{"formula": "Ru", "sg": "Fm-3m", "case": "in tension along [221], other stresses relaxed", "xc": "r2SCAN meta-GGA", "remark": "past the first instability in r2SCAN", "strain perpendicular to both the pulling direction and [1-10] at 17.5% axial extension [%]": -6.6}
{"formula": "ZnO", "sg": "P63mc", "case": "wurtzite structure, in tension along [10-11], other stresses relaxed", "xc": "r2SCAN meta-GGA", "transverse strain ε_[-12-10] under an applied tensile strain of 15% [%]": -3.6, "transverse strain ε_[-12-10] under an applied tensile strain of 17.5% [%]": -3.8, "transverse strain ε_[-12-10] under an applied tensile strain of 18.8% [%]": -3.7, "transverse strain ε_[-12-10] under an applied tensile strain of 20% [%]": -3.6, "transverse strain ε_[-12-10] under an applied tensile strain of 20.6% [%]": -3.5}
{"formula": "BaTiO3", "sg": "P4mm", "case": "tetragonal perovskite structure, in tension along [111], other stresses relaxed", "xc": "r2SCAN meta-GGA", "remark": "in r2SCAN the structure is unstable, or nearly so, even before it's strained; the structure may change to another form before the highest stress", "transverse strain ε_[1-10] under an applied tensile strain of 15% [%]": 5.3, "transverse strain ε_[1-10] under an applied tensile strain of 17.5% [%]": 6.3}
{"formula": "BaF2", "sg": "Fm-3m", "case": "fluorite-type structure, in tension along [100], other stresses relaxed", "xc": "r2SCAN meta-GGA", "remark": "past the first instability in r2SCAN", "transverse strain ε_[010] under an applied tensile strain of 17.5% [%]": -4.7, "transverse strain ε_[010] under an applied tensile strain of 20% [%]": -5.1, "transverse strain ε_[010] under an applied tensile strain of 22.5% [%]": -5.5, "transverse strain ε_[010] under an applied tensile strain of 25% [%]": -5.7, "transverse strain ε_[010] under an applied tensile strain of 27.5% [%]": -5.8, "transverse strain ε_[010] under an applied tensile strain of 30% [%]": -6.0}
{"formula": "AlRh", "sg": "Pm-3m", "case": "stretched along [100], otherwise unconstrained", "xc": "r2SCAN meta-GGA", "remark": "past the first instability in r2SCAN", "transverse strain ε_[010] under an applied tensile strain of 57.5% [%]": -11.3, "transverse strain ε_[010] under an applied tensile strain of 60% [%]": -11.5, "transverse strain ε_[010] under an applied tensile strain of 62.5% [%]": -11.7}
{"formula": "NSc", "sg": "Fm-3m", "case": "stretched along [111], otherwise unconstrained", "xc": "r2SCAN meta-GGA", "remark": "past the first instability in r2SCAN", "transverse strain ε_[1-10] under an applied tensile strain of 10% [%]": -1.1, "transverse strain ε_[1-10] under an applied tensile strain of 12.5% [%]": -1.2, "transverse strain ε_[1-10] under an applied tensile strain of 15% [%]": -1.3, "transverse strain ε_[1-10] under an applied tensile strain of 17.5% [%]": -1.3, "transverse strain ε_[1-10] under an applied tensile strain of 20% [%]": -1.3, "transverse strain ε_[1-10] under an applied tensile strain of 22.5% [%]": -1.2}
{"formula": "GaN", "sg": "P63mc", "case": "ordered alloy with B substituting for 1 of 8 Ga atoms, B4 parent lattice, cell formula Ga7BN8, cell symmetry P3m1, total charge 0, tensile axis [0001], uniaxial stress conditions", "xc": "r2SCAN meta-GGA", "strain perpendicular to both the pulling direction and [2-1-10] at 1% axial extension [%]": -0.2, "strain perpendicular to both the pulling direction and [2-1-10] at 2.5% axial extension [%]": -0.4, "strain perpendicular to both the pulling direction and [2-1-10] at 5% axial extension [%]": -0.8, "strain perpendicular to both the pulling direction and [2-1-10] at 6.2% axial extension [%]": -1.0, "strain perpendicular to both the pulling direction and [2-1-10] at 7.5% axial extension [%]": -1.1, "strain perpendicular to both the pulling direction and [2-1-10] at 8.1% axial extension [%]": -1.2}
{"formula": "BaO3Zr", "sg": "Pm-3m", "case": "cubic perovskite, uniaxial tensile stress along [111], all other stress components zero", "xc": "r2SCAN meta-GGA", "remark": "past the first instability in r2SCAN", "strain perpendicular to both the pulling direction and [1-10] at 37.5% axial extension [%]": -6.3, "strain perpendicular to both the pulling direction and [1-10] at 40% axial extension [%]": -6.5, "strain perpendicular to both the pulling direction and [1-10] at 42.5% axial extension [%]": -6.7, "strain perpendicular to both the pulling direction and [1-10] at 45% axial extension [%]": -6.8, "strain perpendicular to both the pulling direction and [1-10] at 47.5% axial extension [%]": -6.9, "strain perpendicular to both the pulling direction and [1-10] at 50% axial extension [%]": -7.0}
{"formula": "LiNbO3", "sg": "R3c", "case": "LiNbO3-type phase, compressed in the [0001] direction under uniaxial stress conditions", "xc": "r2SCAN meta-GGA", "remark": "past the first instability in r2SCAN", "[2-1-10] lateral strain at a longitudinal compressive strain of 16% [%]": 4.5}
{"formula": "Al3Ta", "sg": "I4/mmm", "case": "D022 structure, uniaxial tension along [001] at a constant hydrostatic pressure of 4 GPa, all other stress components relaxed, stress and strain measured from the hydrostatic state", "xc": "r2SCAN meta-GGA", "transverse strain ε_[100] under an applied tensile strain of 1% [%]": -0.2, "transverse strain ε_[100] under an applied tensile strain of 2.5% [%]": -0.4, "transverse strain ε_[100] under an applied tensile strain of 5% [%]": -0.7, "transverse strain ε_[100] under an applied tensile strain of 7.5% [%]": -1.0, "transverse strain ε_[100] under an applied tensile strain of 10% [%]": -1.2, "transverse strain ε_[100] under an applied tensile strain of 12.5% [%]": -1.3}
{"formula": "AsIn", "sg": "F-43m", "case": "stretched along [111] with all other stress components relaxed to a constant 4 GPa hydrostatic pressure, stress and strain in excess of their hydrostatic values", "xc": "r2SCAN meta-GGA", "transverse strain ε_[1-10] under an applied tensile strain of 15% [%]": -3.0, "transverse strain ε_[1-10] under an applied tensile strain of 17.5% [%]": -3.3, "transverse strain ε_[1-10] under an applied tensile strain of 20% [%]": -3.4, "transverse strain ε_[1-10] under an applied tensile strain of 21.4% [%]": -3.4, "transverse strain ε_[1-10] under an applied tensile strain of 22.5% [%]": -3.4, "transverse strain ε_[1-10] under an applied tensile strain of 23.8% [%]": -3.4}
{"formula": "NbN", "sg": "Fm-3m", "case": "in tension along [221], other stresses relaxed", "xc": "r2SCAN meta-GGA", "remark": "in r2SCAN the structure is unstable, or nearly so, even before it's strained", "strain perpendicular to both the pulling direction and [1-10] at 8.8% axial extension [%]": -1.6, "strain perpendicular to both the pulling direction and [1-10] at 10% axial extension [%]": -1.1}
{"formula": "Fe", "sg": "Im-3m", "case": "stretched along [110], otherwise unconstrained", "xc": "DFT (PBEsol)", "remark": "past the first instability in PBEsol", "strain perpendicular to both the pulling direction and [001] at 30% axial extension [%]": 1.5, "strain perpendicular to both the pulling direction and [001] at 32.5% axial extension [%]": 1.7, "strain perpendicular to both the pulling direction and [001] at 35% axial extension [%]": 1.8, "strain perpendicular to both the pulling direction and [001] at 37.5% axial extension [%]": 2.0, "strain perpendicular to both the pulling direction and [001] at 40% axial extension [%]": 2.1}
{"formula": "AlNi", "sg": "Pm-3m", "case": "stretched along [210], otherwise unconstrained", "xc": "r2SCAN meta-GGA", "strain perpendicular to both the pulling direction and [001] at 1% axial extension [%]": -0.1, "strain perpendicular to both the pulling direction and [001] at 2.5% axial extension [%]": -0.4, "strain perpendicular to both the pulling direction and [001] at 5% axial extension [%]": -0.9, "strain perpendicular to both the pulling direction and [001] at 7.5% axial extension [%]": -1.5, "strain perpendicular to both the pulling direction and [001] at 10% axial extension [%]": -2.1, "strain perpendicular to both the pulling direction and [001] at 12.5% axial extension [%]": -2.8}
{"formula": "AlNTi2", "sg": "P63/mmc", "case": "MAX phase, tensile loading along [10-10] under uniaxial-stress conditions", "xc": "r2SCAN meta-GGA", "transverse strain ε_[-12-10] under an applied tensile strain of 15% [%]": -1.5, "transverse strain ε_[-12-10] under an applied tensile strain of 17.5% [%]": -1.8, "transverse strain ε_[-12-10] under an applied tensile strain of 20% [%]": -2.0, "transverse strain ε_[-12-10] under an applied tensile strain of 22.5% [%]": -2.3, "transverse strain ε_[-12-10] under an applied tensile strain of 25% [%]": -2.5, "transverse strain ε_[-12-10] under an applied tensile strain of 27.5% [%]": -2.7}
{"formula": "Ag3Sn", "sg": "Pmmn", "case": "D0ₐ-type (b < c < a), uniaxial tensile stress along [001]", "xc": "r2SCAN meta-GGA", "transverse strain ε_[100] under an applied tensile strain of 13.8% [%]": -3.1, "transverse strain ε_[100] under an applied tensile strain of 15% [%]": -3.3}